DFT results

With DFT (r2SCAN), we obtain for the (112) face of MgNiGe [#62] (spin polarisation off) a surface energy per unit area of 1.18 J/m2.